First-principles data

When S migration by the interstitial mechanism in Al2O3 (corundum, charge +2) is calculated with CCSD(T) embedded in RPA+ (remark: this method missed its lab check), the migration energy for three-dimensional diffusion is 2.30 eV.
When diffusion of the Fe$_\text{Al}$-V$_\text{Al}$ complex in aluminum arsenide (AlAs) (F$\bar{4}$3m) (zinc-blende, q = -3, unpaired electrons: 5) is calculated with hybrid DFT (HSE06), the migration barrier in all three dimensions is 1.73 eV and the energy of the highest saddle point for an impurity jump is 0.77 eV.
We ran RPA+ on HSE06's orbitals on interstitial Pt (Pt$_\text{i}$) diffusion in silicon carbide (SiC) (4H, q = 0) (remark: this method missed its lab check) and found that its E$_{mig}$ (within the (0 0 1) plane) is 0.87 eV.
When Mg migration by the vacancy mechanism in Sc2O3 (Ia-3) (bixbyite, on Sc's site, paired with a vacancy of Sc, charge -4) is calculated with DFT (r2SCAN) (remark: The guest and the vacancy have formal charges of one sign, so they may repel, and be kept together only by the definition), the migration barrier in all three dimensions is 2.37 eV and the energy of the highest saddle point for an impurity jump is 1.93 eV.
When interstitial Al (Al$_\text{i}$) diffusion in zinc oxide (ZnO) (wurtzite, q = +3) is calculated with RPA+ on HSE06's orbitals (remark: In r2SCAN a form with the displaced host atom further from the guest, or the host further rearranged, lies up to 0.3 eV below the lowest compact form; this method missed its lab check), the E$_{mig}$ (within the (0 0 1) plane) is 1.70 eV.
We ran hybrid DFT (HSE06) on Ni migration by the interstitial mechanism in GeO2 (P42/mnm) (rutile, charge +2, unpaired electrons: 2) (remark: By the program's test, r2SCAN's top is a crossing of two electronic states, and not a smooth saddle) and found that its migration barrier along [0 0 1] is 1.09 eV.
We ran r2SCAN on a learned potential's paths on O vacancy migration in normal spinel magnesium aluminate (ion charge: -2, path: the easiest) and found that its activation energy for migration is 1.05 eV.
We ran DFT (r2SCAN) on diffusion of the Ag$_\text{Zr}$-V$_\text{Zr}$ complex in zirconium nitride (ZrN) (Fm$\bar{3}$m) (rock-salt) and found that its migration barrier in all three dimensions is 3.32 eV and its energy of the highest saddle point for an impurity jump is 0.44 eV.